Calculated properties

rev-vdW-DF2 predicts that the band of the Zn-C stretch of CH3 bonded to Zn (one mode per cell) at the reacting site after the step Zn(CH3)2(g) + H* → ZnCH3* + CH4(g) (at a surface P atom; with one H on each dimer) on H-covered In0.5Ga0.5P(001)-2×2 (1.3 nm² cell) (remark: not checked against measurements; the product may have lower forms) has a surface-normal component of the infrared intensity per cell of 14 km/mol.
r2SCAN meta-GGA gives an O atom (bonded to 1 Ga and 3 Zn; 3.00 Å from the defect) at an O vacancy holding one H (charge -1; as H on metal; the missing O was bonded to 2 In and 1 Zn; nearest metals In at 1.8 Å, In at 1.9 Å, Zn at 2.2 Å, Ga at 3.3 Å and Zn at 3.5 Å) in amorphous phase of InGaZnO4 (3 K/ps quench) (remark: such values missed their lab check; a learned potential made the glass; it may ionize in a larger cell; metals trap two of the electrons, and in HSE06 such forms are almost never as stable as charge +1) an oxygen-17 quadrupolar coupling C_Q of -3.03 MHz and a η (EFG) of 0.79.
HSE06 hybrid DFT gives a Pt_{Zn} center in B4 ZnO (μ_tot(q = 0) = 0 μB, μ_tot(q = -1) = 1 μB, q = 0 in a metastable atomic configuration) (remark: such barriers missed their lab check, and real ones can be far lower) a classical electron trapping barrier from configuration-coordinate potential energy curves, defect charge 0 before capture of 0.11 eV and a classical hole capture barrier at charge -1 from the configuration coordinate diagram of 0.96 eV.
rev-vdW-DF2 predicts that adsorbed COH → adsorbed CO + adsorbed H on θ-CuAl2(101) with Al/Cu termination has a dTS(O-H), breaking bond of 1.36 Å, a transition-state imaginary-mode wavenumber with immobile slab atoms, sign dropped of 1320 1/cm, a transition-state net Bader charge of the adsorbate of -2.54 e and a change in forward activation energy on including zero-point energy of -0.17 eV.
r2SCAN-D4/SMD//B3LYP-D4 gives HF-mediated Ge–O bond scission in the SiGe model cluster GeH(SiH3)2-OH in water (3 additional explicit water molecules, 1 M etchant, associative mechanism) (remark: this method missed its lab check; no saddle was found, so a constrained structure stands in for it) a G(TS2) − G(separated reactants) for the Ge–O bond-breaking step at 25 °C of 22.7 kJ/mol.
HSE06 hybrid DFT predicts that a Cu_{Sn} center in rutile SnO2 in P42/mnm (μ_tot(q = +1) = 4 μB, μ_tot(q = 0) = 3 μB, q = 0 in a metastable atomic configuration) (remark: the spin is unsure; from an extrapolated curve; such barriers missed their lab check, and real ones can be far lower) has a classical electron trapping barrier from configuration-coordinate potential energy curves, defect charge +1 before capture of 0.51 eV, an electron capture barrier from Marcus theory (initial charge state +1) of 0.51 eV and an Eb (Marcus), hole capture, q = 0 of 0.09 eV.
ωB97M-V/C-PCM//B3LYP-D4 gives the aqueous cleavage of the Si-N bond of Si(OPO(OH)2)(OH)2-NHSiH3 (a cluster model of nitride in phosphoric acid) by HF with H3PO4 (3 further explicit waters, etchant at 1 mol/L, its parts already together, associative path) (remark: this method missed its lab check; ωB97M-V's Si-N barriers are far below those from measured etch rates) a largest free energy barrier at 25 °C measured from the reactants or any preceding on- or off-pathway minimum of 68.2 kJ/mol and a decadic logarithm of the Eyring–Polanyi rate per bond in s⁻¹ at 25 °C with the pre-formed etchant complex at 1 mol dm⁻³ of 0.8.
r2SCAN+rVV10 predicts that the reaction Sn-O-H* + LaCp3 → Sn-O-La(C5H5)2* + CpH (next cycle's ligand exchange; following O-H* + SnCl4 → O-SnCl3* + HCl and then O-SnCl3* + H2O → O-SnCl2(OH)* + HCl and then O-SnCl2(OH)* + H2O → O-SnCl(OH)2* + HCl and then O-SnCl(OH)2* + H2O → O-Sn(OH)3* + HCl; the grafted Sn is bonded to one O and one OH of the surface) on α-cristobalite SiO2(101) with a single-silanol density of 4.9 nm⁻² (periodic cell with a 1.63 nm² cross section) (remark: this method missed its lab check on barriers; the starting surface has a lower form) has an activation energy Ea measured from the adsorbed state of 0.84 eV, an energy of the activated complex with the isolated reactants taken as zero of -0.78 eV and a reverse activation energy relative to the adsorbed products of 0.47 eV.
r2SCAN meta-GGA predicts that cleavage fracture on a (10-10) plane decorated with Al_Ta substitutional defects in TaN in P-6m2 (WC-type structure, 2.95 Al per nm² or 1 per 4 primitive surface cells, neutral cell, cleaved between planes 1.70 Å apart, N-terminated on one side and Ta-terminated on the other) (remark: not checked against measurements; r2SCAN probably overstates the clean faces' magnetism; the clean faces are a reconstruction, which may need heat to form) has a change in relaxed work of separation per Al atom (bulk-to-surface segregation energy, negative if embrittling) of -1.44 eV, a change in relaxed work of separation ΔW_sep/W_sep,0 relative to the pure crystal of -16.4 % and an energy per unit cross-sectional area to cleave into two relaxed surfaces of 3.49 J/m2.
ωB97X-D3(BJ) predicts that gaseous CoCp(chd) (name: (1,3-cyclohexadiene)(cyclopentadienyl)cobalt) has a shortest central atom–ligand distance d(Co–C) of 1.960 Å, a maximum centre-to-ligand Co–C distance of 2.116 Å and a Cp-Co-chd angle of 176 degrees.
HISS predicts that the Sc_{Si}-v_{Si} complex in 4H-SiC (kk configuration on Si sites, total magnetic moment 2 μ_B for q = -1 and 3 μ_B for q = -2, metastable configuration for q = -2) (remark: the same atoms are lower as another defect; the spin is unsure; a lower electronic state was found; the pair isn't bound at some charges; such values missed their lab check) has a vertical photoionization energy for electron emission from charge state -2 of 1.79 eV and an Eem^vert (h⁺ capture, initial q = -2) of 1.89 eV.
r2SCAN on r2SCAN+rVV10 geometries gives an O atom (in CHO2; bonded to C, and to 2 La of the surface) of reacted HCOOH (split into CHO2 (on La) and H (on O)) on bare hexagonal La2O3(0001) (coverage 0.83 per nm²) (remark: other products may be lower) a ground-state q_Bader(O) of -1.29 e.
binary-encounter-Bethe (BEB) theory on G0W0 levels//ωB97X-D3(BJ) gives gaseous Zr(NH2)(NMe2)2 (name: amidobis(dimethylamido)zirconium) (remark: not checked against measurements) a maximum total electron-impact ionization cross section of 26.7 Å² and an electron ionization (EI) cross-section peak energy of 70 eV.
r2SCAN meta-GGA predicts that an In atom (bonded to 6 O; 2.59 Å from the defect) at an O vacancy holding two H (charge +2; as one H on metal and a hydroxyl; the missing O was bonded to 2 In and 1 Ga; nearest metals Ga at 1.8 Å, In at 2.3 Å, In at 2.4 Å, Zn at 3.4 Å and Zn at 3.7 Å) in amorphous In-Ga-Zn-O (In:Ga:Zn = 5:1:6) (remark: such values missed their lab check, which had only other elements; a learned potential made the glass) has a ¹¹⁵In quadrupole coupling C_Q (eQV_zz/h) of -172 MHz and a η (EFG) of 0.60.
HSE06-D3(BJ)//r2SCAN+rVV10 with a ωB97M-V cluster correction predicts that the reaction GeH3SiH3(g) + H* → GeH3* + SiH4(g) (exchange with a surface group; the molecule's Ge atom gives one of its own H atoms to the leaving group, and takes the surface's) at a surface Ge atom next to Si on (001)-oriented silicon with a chemisorbed hydrogen adlayer (2×1 reconstruction) (periodic cell with a 2.36 nm² cross section) (remark: not checked against measurements) has an E(pre-reaction complex) − E(surface) − E(gas-phase reactant) of -0.50 eV, a reaction energy with reactants and products at infinite separation of -0.51 eV, an E(adsorbed products before desorption) − E(separated reactants) of -0.80 eV and an energy required to desorb the gaseous product of 0.29 eV.
r2SCAN meta-GGA predicts that the Cl_{O}-Y_{Al} complex in alpha-Al2O3 in R-3c (q = +1) (remark: such values missed their lab check) has an initial-state O 1s core-level binding-energy shift relative to the perfect crystal (single atom 3.4 Å from the defect center, lower value of the 2 inequivalent sites at that distance) of 0.38 eV, an initial-state chemical shift of the oxygen 1s binding energy, referenced to the perfect lattice, for the atom with the higher value of 2 distinct kinds lying 3.4 Å from the centre of the defect of 0.67 eV, an initial-state O 1s core-level binding energy shift relative to the pristine crystal for an atom 3.5 Å from the defect center of 0.36 eV, an initial-state O 1s core-level binding energy shift relative to the pristine crystal for an atom 3.7 Å from the defect center of 0.44 eV, an initial-state O 1s core-level binding energy shift relative to the pristine crystal for an atom 3.8 Å from the defect center of 0.62 eV and an initial-state O 1s core-level binding energy shift relative to the pristine crystal for an atom 3.9 Å from the defect center of 0.59 eV.
collision-limit rate theory on PW6B95-D3(BJ)//ωB97X-D3(BJ) gives the gas-phase ligand exchange Cu(P(CH3)3)Cp + AlCl3 → Cu(P(CH3)3)Cl + AlCpCl2 (remark: not checked against measurements; no saddle was found, and the real rate may be far lower; the pair may be trapped as a complex) a log10 of the upper-bound bimolecular rate constant in cm³/(molecule·s) at 100 °C (high-pressure limit) of -9.6, a log10 of the upper-bound bimolecular rate constant in cm³/(molecule·s) at 200 °C (high-pressure limit) of -9.6, a log10 of the upper-bound bimolecular rate constant in cm³/(molecule·s) at 300 °C (high-pressure limit) of -9.6 and a log10 of the upper-bound bimolecular rate constant in cm³/(molecule·s) at 400 °C (high-pressure limit) of -9.5.
r2SCAN meta-GGA predicts that Ni interstitial in a-ZrSiO4 (total charge +3, EF halfway between the band edges, sample mean over cells with the metal at each cell's lowest-energy site) (remark: not checked against measurements; a learned potential made the glass; charge or spin leaves the guest in some cells; an electronic state is unsure) has a solution energy with bulk nickel as the reference state of 2.49 eV and an E_sol vs. isolated Ni atom of -2.10 eV.
PBE0-D3(BJ)//ωB97X-D3(BJ) gives SnCl2(g) + (CH3)2NNH2(g) → Sn(CH3N(CH3)NH)Cl(g) + HCl(g) a H(products) − H(reactants) at 298 K of 72.1 kJ/mol.
RPBE//rev-vdW-DF2 predicts that the reaction SiH3CH3* → SiH2CH3* + H* on Si-terminated NbSi2(10-12) precovered with 7.8 CH3 per nm² (simulation cell of 1.53 nm² in the surface plane) (remark: the surface itself rearranges; the barrier may be far too high, as the path may not begin at the reactant's lowest pose; the layer rearranges into a higher form than its reference, and a lower one may exist; may include a further rebuilding of the surface; the reactant is unbound in this method, so this means little) has an ETS − EIS, with the adsorbed reactant as initial state of 1.16 eV.
DD-r2SCAN gives Bi on Ga's site in beta-Ga2O3 in C2/m (on the Ga site with 6 O neighbours at a mean 2.00 Å, net spin 1 μB at charge +1 and 0 μB at charge 0) a (0/+1) CTL above the VBM of 2.76 eV and a (0/+1) CTL below the CBM of 2.78 eV.
HSE06 ΔSCF on r2SCAN geometries predicts that the nearest metal to an H on metal at an O vacancy holding one H (charge -1; with two electrons trapped on metals) in amorphous In-Ga-Zn oxide (In:Ga:Zn = 3:2:1) (remark: not checked against measurements; a learned potential made the glass; without the cell's charged background, about 0.2 eV higher per unit of positive charge; most sites may ionize in a larger cell; some sites include a lasting rearrangement of the glass; most sites are probably less stable than at charge +1) has a mean shift in Ga 2p core-electron binding energy (ΔCEBE) across 15 sites where the atom is gallium, measured from that element's average in the defect-free film of -0.07 eV, a Ga 2p BE shift vs. the defect-free film's Ga mean (lowest of 15 Ga sites) of -0.51 eV, a highest gallium 2p binding-energy shift among the 15 sites occupied by gallium, with that element's mean in the defect-free film taken as zero of 0.64 eV, a ΔBE(Ga 2p) vs. the defect-free film's Ga mean, avg. of the 7 sites bonded to 3 O + 1 H of 0.03 eV, a ΔBE(Ga 2p) vs. the defect-free film's Ga mean, avg. of the 8 sites bonded to 4 O + 1 H of -0.16 eV and a mean shift in In 3d core-electron binding energy (ΔCEBE) across 12 sites where the atom is indium, measured from that element's average in the defect-free film of -0.15 eV.
r2SCAN molecular dynamics gives the recoil ejection of SiO from the surface of initially bare β-Si3N4(10-10), then modified (2 N replaced by 3 O: 3.0 per nm²) (kick along the outward normal to the group SiO as a whole with ligands that it shared with its neighbours, which has 1 Si-N, 2 Si-O and 1 O-Si bonds to the surface and whose Si lies 1.04 Å below the highest atom, 1.32 nm² cell at 0 K, one trajectory after a recoil of 20.83 eV) a displacement of the most displaced slab atom as the departing SiO clears the surface of 2.04 Å.
HSE06 ΔSCF on r2SCAN geometries predicts that a Zn atom (with a share of the trapped electrons; neighbours O at 1.90, 1.99 and 2.29 Å; nearest metal Zn at 2.40 Å; 1.69 Å from the defect) at an O vacancy (charge 0; the missing O was bonded to 1 Ga and 3 Zn; nearest metals Zn at 1.7 Å, Zn at 1.8 Å, Zn at 1.9 Å, Ga at 3.0 Å and Zn at 3.2 Å) in a-GaZnO (Ga:Zn = 1:2) (remark: not checked against measurements; a learned potential made the glass; includes a lasting rearrangement of the glass) has a Zn 2p core-level binding energy shift relative to the Zn average in the defect-free film of -0.11 eV.
RPBE//r2SCAN+rVV10 gives the etch step *AlCl + HCl(g) → *AlCl-Cl + H (on 1 N), where Cl is shared with Al (HCl splitting its H-Cl bond; once the site has reacted with 1 HCl) on bare AlN(10-10) (0.93 nm² cell) (remark: not checked against measurements) an E_ads = E(surface + reactant) − E(surface) − E(reactant) of -0.39 eV.
HISS gives a near-interface N dangling bond back-bonded to three Al atoms in Al2O3/Al0.25Ga0.75N(0001) (1.1 Å into the Al0.25Ga0.75N from interface 2, the N face, (000-1), of Al0.25Ga0.75N against Al2O3, total charge 0, reaction: N• + H2 → N-H + H) (remark: one path at one site in one model; not checked against measurements) a reaction energy referenced to isolated reactants, with the products fully separated of -0.32 eV.
B3LYP-D4/C-PCM predicts that the second intermediate in the aqueous oxidation of the Ge-Si bond of Ge(OH)2F-SiH3 (a cluster model of SiGe) by HO2⁻ (3 further explicit waters, etchant at 1 mol/L, multistep oxidation; at this point: with the bond whole) has a Ge(central)–Si(leaving) bond length of 2.765 Å.
PBEsol on r2SCAN geometries gives a Be_{i} center in TiC in Fm-3m (remark: not checked against measurements) an E_sol(Be) vs. bulk Be of 2.35 eV.
r2SCAN meta-GGA gives Au diffusion by exchange with a vacancy in Ti3SiC2 in P63/mmc (substituting for Si, as a complex with a vacant Si site) (remark: not checked against measurements) an Eb(solute–vacancy), with Eb > 0 for attraction of -0.02 eV.
HISS gives near-interfacial V_O defect containing 2 added H atoms, a-Hf0.5Zr0.5O2 on a-SiO2 (1.2 Å into the a-Hf0.5Zr0.5O2 from interface 1) (remark: one site in one model; a nearby site is lower; a lower state of another sort isn't counted; a lower structure may be missing; the passivant doesn't stay bonded at the defect; its depth differs with its charge; not checked against measurements) a −ΔE for the capture of 2 free H atoms, EF at the VBM of a-Hf0.5Zr0.5O2 of 11.19 eV and a total energy gain from adding 2 free H atoms, with the Fermi level in the middle of the gap of amorphous Hf0.5Zr0.5O2 of 5.08 eV.
harmonic transition-state theory on rev-vdW-DF2 predicts that Al(CH3)3* → Al(CH3)2* + CH3* on rhodium(111) with a preadsorbed acac layer of 1.3 acac per nm² (1.57 nm² cell, acac: acetylacetonate) (remark: this method missed its lab check on clean surfaces' barriers; may be too fast, as any rise to the separated fragments isn't counted) has a log10(kf/s⁻¹) at 200 °C of 12.8, a log10(kf/s⁻¹) at 300 °C of 12.8, a log10(kf/s⁻¹) at 400 °C of 12.7 and a log10 of the reactive sticking coefficient at 300 °C, neglecting site blocking by the layer of 0.0.
r2SCAN meta-GGA gives SnS-type Janus monolayer PbSnTe2 having Sn–Te atoms on the top face and Pb–Te atoms on the bottom face (polar initial guess, then relaxed) (remark: not checked against measurements) a unit-cell length along the armchair direction of 4.664 Å, a lattice period along the zigzag axis of 4.574 Å, a vertical centre-to-centre distance between the highest and lowest atoms of 3.12 Å, an off-center displacement of the metal ions along the armchair axis of 0.197 Å, an in-plane 2D polarization of 175 pC/m and a voltage of the top-side vacuum with respect to the bottom-side vacuum of -0.356 V.